Computed values

crystal & space group & case & functional & remark & result \\
\hline
ZnCdSnO4 & Pmc21 & - & RPBE & - & hole effective mass (harmonic mean over directions) 1.849 m₀ \\
O6Pb2TiZr & Imm2 & - & DFT (PBE) & - & hole effective mass (harmonic mean over directions) 0.557 m₀; PbZrO3–PbTiO3 mixing energy (Amm2 endmembers as reference) 6.479 meV atom⁻¹ \\
MoS3Se3W2 & Cm & 2D form, 1L & rev-vdW-DF2 & - & hole effective mass (harmonic mean over directions) 0.515 m₀ \\
Ba2I2O & Ibam & - & DFT (PBE) & doubtful & hole effective mass (harmonic mean over directions) 1.814 m₀ \\
rhombohedral MoS2 & - & 2D form, 1L & DFT (LDA) & - & hole effective mass (harmonic mean over directions) 0.556 m₀ \\
Ge3N4O2Si & P1 & - & DFT (LDA) & doubtful & hole effective mass (harmonic mean over directions) 2.342 m₀ \\
Cd2Cl6Mg & P-31m & 2D form, number of layers: 3 & revPBE+D3(BJ) & doubtful & hole effective mass (harmonic mean over directions) 1.447 m₀ \\
AlInS3 & R3c & - & r2SCAN+rVV10 & - & hole effective mass (harmonic mean over directions) 0.680 m₀; G_VRH 42.09 GPa; Young's modulus (Voigt–Reuss–Hill average) 109.8 GPa; maximum zone-centre phonon frequency ω_max of the modelled cell 376.2 cm⁻¹; Al2S3–In2S3 mixing energy (R-3c endmembers as reference) 26.58 meV atom⁻¹; Poisson's ratio (Voigt–Reuss–Hill average) 0.304 \\
orthorhombic GeS & Pnma & 2D form, number of layers: 3 & DFT (LDA) & doubtful & hole effective mass (harmonic mean over directions) 1.869 m₀ \\
Li4ZnCd3As4 & P-43m & - & PBE+D3(BJ)+U & - & hole effective mass (harmonic mean over directions) 0.095 m₀; G_VRH 34.74 GPa; Young's modulus (Voigt–Reuss–Hill average) 86.35 GPa; maximum zone-centre phonon frequency ω_max of the modelled cell 337.5 cm⁻¹; LiCdAs–LiZnAs mixing energy (F-43m endmembers as reference) 3.831 meV atom⁻¹; Poisson's ratio (Voigt–Reuss–Hill average) 0.243 \\
HfLaNaO6Zr & I-4 & - & DFT (r2SCAN) & - & hole effective mass (harmonic mean over directions) 1.225 m₀ \\
Ga4ScAl3O12 & P1 & - & DFT (PBEsol) & - & hole effective mass (harmonic mean over directions) 3.746 m₀; GaAlO3–GaScO3 mixing energy (Cm endmembers as reference) -9.262 meV atom⁻¹ \\
CdCs2F6Hg & Fm-3m & - & PBE+D3 & doubtful & hole effective mass (harmonic mean over directions) 0.937 m₀ \\
Cs2Hg2S5SeY2 & Amm2 & - & DFT (PBEsol) & - & hole effective mass (harmonic mean over directions) 0.558 m₀; CsYHgSe3–CsYHgS3 mixing energy (Cmcm endmembers as reference) 4.450 meV atom⁻¹ \\
skippenite (Bi2Se2Te) & - & 2D form, 1L & LDA (VWN) & - & hole effective mass (harmonic mean over directions) 0.669 m₀ \\
Al2AsIn2P2Sb & Pmm2 & - & DFT (PBE) & - & hole effective mass (harmonic mean over directions) 0.133 m₀; G_VRH 31.84 GPa; Young's modulus (Voigt–Reuss–Hill average) 80.87 GPa; maximum zone-centre phonon frequency ω_max of the modelled cell 365.2 cm⁻¹; In4P2AsSb–Al4P2AsSb mixing energy (Pmm2 endmembers as reference) 15.86 meV atom⁻¹; Poisson's ratio (Voigt–Reuss–Hill average) 0.270 \\
BaHf2O6Sr & Cmcm & - & rSCAN & doubtful & hole effective mass (harmonic mean over directions) 2.039 m₀ \\
GeMg2O6Ti & R3 & - & DFT (PBE) & - & hole effective mass (harmonic mean over directions) 1.704 m₀; MgGeO3–MgTiO3 mixing energy (R-3 endmembers as reference) 23.26 meV atom⁻¹ \\
YScTaNbO8 & P2 & - & DFT (r2SCAN) & - & hole effective mass (harmonic mean over directions) 1.991 m₀ \\
AlAsGa3InP4 & Cm & - & DFT (PBEsol) & - & hole effective mass (harmonic mean over directions) 0.210 m₀; Ga4AlP4As–In4AlP4As mixing energy (Cm endmembers as reference) 7.364 meV atom⁻¹ \\
AsCd2PSe6 & R3 & - & rVV10 & doubtful & hole effective mass (harmonic mean over directions) 0.629 m₀ \\
BrNaO3 & P213 & - & PBE+D4 & - & hole effective mass (harmonic mean over directions) 8.170 m₀ \\
Ca3CdI2N2 & Cmm2 & - & DFT (PBEsol) & doubtful & hole effective mass (harmonic mean over directions) 1.607 m₀ \\
Bi2NbO8Ta & Pm & - & DFT (LDA) & - & hole effective mass (harmonic mean over directions) 1.609 m₀ \\
β-PbO & Pbcm & - & PBE+D3(BJ) & - & hole effective mass (harmonic mean over directions) 2.219 m₀ \\
Al3AsGa3P5 & Cm & - & AM05 & - & hole effective mass (harmonic mean over directions) 0.268 m₀ \\
Cd5S2Se2Te & I-4m2 & - & DFT (PBE) & doubtful & hole effective mass (harmonic mean over directions) 0.239 m₀ \\
CdGeO6SnZn & R3 & - & DFT (PBEsol) & doubtful: it relaxed to a cell whose proportions differ from the given one's by over 8% & hole effective mass (harmonic mean over directions) 2.254 m₀; CdZnSn2O6–CdZnGe2O6 mixing energy (R3 endmembers as reference) 4.923 meV atom⁻¹ \\
S6SeSn4Te & Cm & - & DFT (PBE) & doubtful: the gap is so narrow that the bands may be inverted & hole effective mass (harmonic mean over directions) 0.680 m₀ \\
MoS2Se2W & Cm & 2D form, 1L & PBE+D3(BJ) & - & hole effective mass (harmonic mean over directions) 0.545 m₀ \\
SSeW & P3m1 & 2D form, number of layers: 2 & r2SCAN+D3(BJ) & - & hole effective mass (harmonic mean over directions) 0.778 m₀ \\
CaO12Sr3W2Zn2 & P1 & - & vdW-DF-C09 & doubtful & hole effective mass (harmonic mean over directions) 0.893 m₀ \\